DFT results

Calculations on Y$_{4}$As$_{2}$S$_{3}$ (P$\bar{6}$m2) with r2SCAN yield a C$_{44}$ of 27.05 GPa, a Poisson's ratio (Voigt–Reuss–Hill average) of 0.293, an isotropic aggregate V$_{P}$ of 5.126 km s⁻¹, an isotropic aggregate V$_{S}$ of 2.775 km s⁻¹ and a Debye temperature from elastic wave velocities of 312.8 K.
With PET-OMat-S (machine-learned potential), we obtain for WAlN$_{2}$ (P3m1) a C$_{44}$ of 78.30 GPa, a Poisson's ratio (Voigt–Reuss–Hill average) of 0.334, an isotropic aggregate V$_{P}$ of 6.314 km s⁻¹, an isotropic aggregate V$_{S}$ of 3.156 km s⁻¹ and a Debye temperature from elastic wave velocities of 470.6 K.